DFT results

| crystal | case | theory | remark | ΔG‡(25 °C, largest rise from reactants or any earlier minimum) [kJ mol⁻¹] | log10 of the pseudo-first-order Eyring rate constant per bond in s⁻¹ at 25 °C and 1 mol/L etchant |
|---|---|---|---|---|---|
| oxidative attack of Cl2 on the Si–Ge bond of the SiH2(GeH3)–GeH3 cluster model of SiGe in water | single-step oxidation in 1 M etchant, 3 extra water molecules treated explicitly | r2SCAN-D4/SMD//B3LYP-D4 | this method missed its lab check; ωB97M-V's barriers for Ge and SiGe are far above those from measured etch rates | 68.4 | 0.8 |